First-principles data

Within r²SCAN, polar Pca2₁ orthorhombic Hf0.5Zr0.5O2 ((011) epitaxial film, biaxial strain of -1%, alloy modelled by one Hf16Zr16O64 SQS, spatially uniform switching via a tetragonal structure) (remark: not checked against measurements) is found to have an energy barrier for polarization reversal of 60.3 meV per formula unit and a ½ΔP on switching, c-axis component of 54.4 μC cm⁻².

Within r²SCAN, polar orthorhombic HfO2 (space group Pca2_1) with 6.25% of the cations replaced by Al and 6.25% by V (fully relaxed at zero stress, one Hf28Al2V2O64 special quasirandom structure, uniform switching path that exchanges the polar and spacer layers) (remark: not checked against measurements) is found to have an energy barrier for polarization reversal of 5.3 meV per formula unit, an energy difference between the reversed and initial states at fixed dopant positions of -8.8 meV per formula unit and a ½ΔP on switching, c-axis component of 31.6 μC cm⁻².

polar orthorhombic (Pca21) ZrO2 with Ti on 12.5% of the cation sites ((111) epitaxial film, biaxial strain of +2%, alloy modelled by one Zr28Ti4O64 SQS, spatially uniform switching via a tetragonal structure) was studied in r²SCAN (remark: not checked against measurements; the polar phase is strongly distorted), where its energy barrier for polarization reversal equals 28.5 meV per formula unit, its energy difference between the reversed and initial states at fixed dopant positions equals 18.7 meV per formula unit and its ½ΔP on switching, c-axis component equals 34.3 μC cm⁻².

B and La co-doped wurtzite AlN (8.33% and 8.33% of cation sites, respectively) (0 GPa, one Al40B4La4N48 quasirandom supercell, lowest of the unconstrained ferroelectric switching paths found, 48 formula units) was studied in HSE06 on r2SCAN+rVV10 geometries (remark: not checked against measurements), where its energy barrier for polarization reversal equals 51.7 meV per formula unit.

ZrO2:Ga (Pca2₁, 6.25% cation-site substitution, 1.56% of O sites vacant for charge balance) (uniform cation-plane-crossing switching path through Pbcm (oxygen crosses), (001) film, ε_biax = -1%, one quasirandom Zr30Ga2O63 cell) was studied in r²SCAN (remark: not checked against measurements), where its energy barrier for polarization reversal equals 131.8 meV per formula unit, its energy difference between the reversed and initial states at fixed dopant positions equals 10.5 meV per formula unit and its ½ΔP on switching, c-axis component equals 71.7 μC cm⁻².

wurtzite GaN with Mg on 16.7% of the cation sites and Ti on 16.7% of the cation sites ((0001) film at 0% biaxial strain, one quasi-random Ga32Mg8Ti8N48 cell, lowest unconstrained path found for polarization reversal in 48 formula units) was studied in DFT-LDA (remark: not checked against measurements), where its energy barrier for polarization reversal equals 94.0 meV per formula unit.

Within r²SCAN, wurtzite ZnO with Ca on 25% of the cation sites ((0001) film at +3% biaxial strain, one quasi-random Zn36Ca12O48 cell, uniform polarization reversal through the layered hexagonal structure) (remark: not checked against measurements) is found to have an energy barrier for polarization reversal of 70.8 meV per formula unit, an energy difference between the reversed and initial states at fixed dopant positions of 2.3 meV per formula unit and a ½ΔP on switching, c-axis component of 54.7 μC cm⁻².

O-deficient orthorhombic Pca2_1 Hf0.5Zr0.5O2 with uncompensated vacancies on 1.56% of the O sites (uniform cation-plane-crossing switching path through Pbcm (oxygen crosses), (111) film, ε_biax = +2%, one quasirandom Hf16Zr16O63 cell) was studied in r2SCAN+rVV10 (remark: not checked against measurements), where its energy barrier for polarization reversal equals 157.7 meV per formula unit, its energy difference between the reversed and initial states at fixed dopant positions equals -3.1 meV per formula unit, its ½ΔP on switching, c-axis component equals 70.0 μC cm⁻² and its out-of-plane spontaneous polarisation equals 39.9 μC cm⁻².

HfO2:Ca (Pca2₁, 6.25% cation-site substitution, 3.12% of O sites vacant for charge balance) (Hf30Ca2O62 SQS (one configuration), (111) film strained biaxially by 0%, collective polarization reversal with role reversal of polar and spacer layers) was studied in GGA-PBEsol (remark: not checked against measurements), where its energy barrier for polarization reversal equals 65.0 meV per formula unit, its energy difference between the reversed and initial states at fixed dopant positions equals 44.7 meV per formula unit and its ½ΔP on switching, c-axis component equals 47.2 μC cm⁻².

Within DFT-LDA, wurtzite AlN with Sr on 8.33% of the cation sites and Sn on 8.33% of the cation sites (stress-free, one quasi-random Al40Sr4Sn4N48 cell, lowest unconstrained path found for polarization reversal in 48 formula units) (remark: not checked against measurements) is found to have an energy barrier for polarization reversal of 73.5 meV per formula unit.

Within GGA-PBEsol, polar orthorhombic (Pca21) ZrO2 with Nd on 6.25% of the cation sites and compensating vacancies on 1.56% of the O sites ((111) film at +2% biaxial strain, one quasi-random Zr30Nd2O63 cell, uniform polarization reversal with oxygen crossing the cation planes, through Pbcm) (remark: not checked against measurements) is found to have an energy barrier for polarization reversal of 139.4 meV per formula unit, an energy difference between the reversed and initial states at fixed dopant positions of -1.7 meV per formula unit and a ½ΔP on switching, c-axis component of 70.4 μC cm⁻².

Within r²SCAN, polar orthorhombic (Pca21) Hf0.5Zr0.5O2 with Sn on 6.25% of the cation sites (Hf15Zr15Sn2O64 SQS (one configuration), (001) film strained biaxially by +2%, collective polarization reversal with role reversal of polar and spacer layers) (remark: not checked against measurements) is found to have an energy barrier for polarization reversal of 5.3 meV per formula unit, an energy difference between the reversed and initial states at fixed dopant positions of 0.0 meV per formula unit and a ½ΔP on switching, c-axis component of 38.7 μC cm⁻².

polar orthorhombic (Pca21) Hf0.5Zr0.5O2 with Ce on 12.5% of the cation sites ((111) film at -2% biaxial strain, one quasi-random Hf14Zr14Ce4O64 cell, uniform polarization reversal through the tetragonal structure) was studied in GGA-PBEsol (remark: not checked against measurements), where its energy barrier for polarization reversal equals 35.4 meV per formula unit, its energy difference between the reversed and initial states at fixed dopant positions equals 12.2 meV per formula unit and its ½ΔP on switching, c-axis component equals 51.5 μC cm⁻².

Within HSE06 on r2SCAN+rVV10 geometries, ZrO2:Lu (Pca2₁, 6.25% cation-site substitution, 1.56% of O sites vacant for charge balance) (uniform cation-plane-crossing switching path through Pbcm (oxygen crosses), (001) film, ε_biax = +2%, one quasirandom Zr30Lu2O63 cell) (remark: not checked against measurements) is found to have an energy barrier for polarization reversal of 181.6 meV per formula unit.

Hf0.5Zr0.5O2:Sr (Pca2₁, 6.25% cation-site substitution, 3.12% of O sites vacant for charge balance) ((001) layer, +2% biaxial strain, one quasi-random Hf15Zr15Sr2O62 structure, lowest polarization-inversion path found with no constraint on the path, 32 formula units) was studied in r²SCAN (remark: not checked against measurements; the path passes a structure below both polar states), where its energy barrier for polarization reversal equals 29.1 meV per formula unit.

Within GGA-PBEsol, polar orthorhombic ZrO2 (space group Pca2_1) with 6.25% of the cations replaced by Ba and 12.5% by Nb (fully relaxed at zero stress, one Zr26Nb4Ba2O64 special quasirandom structure, uniform switching path that exchanges the polar and spacer layers) (remark: not checked against measurements) is found to have an energy barrier for polarization reversal of 32.9 meV per formula unit, an energy difference between the reversed and initial states at fixed dopant positions of -6.8 meV per formula unit and a ½ΔP on switching, c-axis component of 49.7 μC cm⁻².

Within HSE06 on r2SCAN+rVV10 geometries, polar orthorhombic (Pca21) Hf0.5Zr0.5O2 with Sr on 3.12% of the cation sites and compensating vacancies on 1.56% of the O sites ((111) film at +1% biaxial strain, one quasi-random Zr16Hf15SrO63 cell, uniform polarization reversal through the tetragonal structure) (remark: not checked against measurements) is found to have an energy barrier for polarization reversal of 44.8 meV per formula unit.

Within DFT-LDA, ZrO2:In (Pca2₁, 6.25% cation-site substitution, 1.56% of O sites vacant for charge balance) (uniform cation-plane-crossing switching path through Pbcm (oxygen crosses), (001) film, ε_biax = 0%, one quasirandom Zr30In2O63 cell) (remark: not checked against measurements) is found to have an energy barrier for polarization reversal of 148.7 meV per formula unit, an energy difference between the reversed and initial states at fixed dopant positions of 11.9 meV per formula unit and a ½ΔP on switching, c-axis component of 67.1 μC cm⁻².

polar orthorhombic (Pca21) ZrO2 with Al on 6.25% of the cation sites and compensating vacancies on 1.56% of the O sites, with the dopants filling adjacent cation planes in turn, normal to the polar phase's b axis (stress-free Zr30Al2O63 supercell, uniform ferroelectric switching through the tetragonal phase) was studied in GGA-PBEsol (remark: not checked against measurements), where its energy barrier for polarization reversal equals 10.7 meV per formula unit, its energy difference between the reversed and initial states at fixed dopant positions equals -0.3 meV per formula unit and its ½ΔP on switching, c-axis component equals 39.5 μC cm⁻².

Within HSE06 on r2SCAN+rVV10 geometries, polar orthorhombic (Pca21) HfO2 with N on 3.12% of the anion sites and compensating vacancies on 1.56% of the O sites (film normal (111), 0% biaxial strain, Hf32O61N2 supercell, collective polarization reversal by polar-spacer layer role swap) (remark: not checked against measurements; another path to the same state is lower) is found to have an energy barrier for polarization reversal of 81.7 meV per formula unit.

Be and Ge co-doped wurtzite AlN (8.33% and 8.33% of cation sites, respectively) (0 GPa, one Al40Be4Ge4N48 quasirandom supercell, spatially uniform +P to −P switching through P6_3/mmc) was studied in HSE06 on r2SCAN+rVV10 geometries (remark: not checked against measurements), where its energy barrier for polarization reversal equals 255.0 meV per formula unit.

cation-deficient wurtzite ZnO with 2.08% of cation sites vacant to compensate La on 4.17% of cation sites (0 GPa, one Zn45La2O48 quasirandom supercell, spatially uniform +P to −P switching through P6_3/mmc) was studied in r2SCAN+rVV10 (remark: not checked against measurements), where its energy barrier for polarization reversal equals 116.4 meV per formula unit, its energy difference between the reversed and initial states at fixed dopant positions equals 0.2 meV per formula unit and its ½ΔP on switching, c-axis component equals 84.9 μC cm⁻².

wurtzite ZnS containing 8.33 at.% magnesium relative to total cations (0 GPa, one Zn44Mg4S48 quasirandom supercell, lowest of the unconstrained ferroelectric switching paths found, 48 formula units) was studied in r2SCAN+rVV10 (remark: not checked against measurements), where its energy barrier for polarization reversal equals 82.9 meV per formula unit.

Within r2SCAN+rVV10, Ca and Hf co-doped wurtzite AlN (16.7% and 16.7% of cation sites, respectively) ((0001) layer, -1% biaxial strain, one quasi-random Al32Ca8Hf8N48 structure, lowest polarization-inversion path found with no constraint on the path, 48 formula units) (remark: not checked against measurements) is found to have an energy barrier for polarization reversal of 42.3 meV per formula unit.